Computed values

At the SevenNet-l3i5 (machine-learned potential) level, RuIrCuAl in P4mm, tetragonal shows a minimum optical phonon frequency ω_min at the Γ point (imaginary modes negative) of 128.7 1/cm.
At the PBEsol level, GeSn2N4 in P21/m (+3.6% shear strain between [100] and [010]) shows a minimum optical phonon frequency ω_min at the Γ point (imaginary modes negative) of 61.69 1/cm.
At the PBEsol level, Ba2ZrTiO6 in Fm-3m (+2% biaxial strain in the (001) plane) shows a minimum optical phonon frequency ω_min at the Γ point (imaginary modes negative) of -108.8 1/cm.
According to PBEsol, InAl2 in I4/mmm, tetragonal (at 8 GPa) has a minimum optical phonon frequency ω_min at the Γ point (imaginary modes negative) of 76.56 1/cm.
According to PET-OMat-S (machine-learned potential), Cd2SSe in P-4m2 (+3% biaxial strain in the (001) plane, other dimensions held) has a minimum optical phonon frequency ω_min at the Γ point (imaginary modes negative) of 51.30 1/cm.
According to PBEsol, Mg2HfTiO6 in I4/m, tetragonal has a minimum optical phonon frequency ω_min at the Γ point (imaginary modes negative) of -265.7 1/cm, an average ε_∞ of 5.310, a zero-frequency electronic refractive index (directional average) of 2.304 and a n_e − n_o of 0.000.
At the r2SCAN level, ordered In0.25Ga0.75As in Amm2, orthorhombic shows a minimum optical phonon frequency ω_min at the Γ point (imaginary modes negative) of 45.23 1/cm.
At the PBE level, Ge3SSe2 in P-3m1, trigonal shows a minimum optical phonon frequency ω_min at the Γ point (imaginary modes negative) of -102.2 1/cm.
According to MACE-MPA-0+D3(BJ) (machine-learned potential), Cd2TiSiO6 in Fm-3m, cubic has a minimum optical phonon frequency ω_min at the Γ point (imaginary modes negative) of -240.3 1/cm.
At the PET-OMAD-S (machine-learned potential) level, Sb2WS6 in Aea2, orthorhombic shows a minimum optical phonon frequency ω_min at the Γ point (imaginary modes negative) of -63.26 1/cm.
At the SevenNet-0 (machine-learned potential) level, MoRhNi2 in P3m1 shows a minimum optical phonon frequency ω_min at the Γ point (imaginary modes negative) of 63.80 1/cm.
At the MACE-MPA-0+D3(BJ) (machine-learned potential) level, HgZnTe2 in P3m1 shows a minimum optical phonon frequency ω_min at the Γ point (imaginary modes negative) of 30.13 1/cm.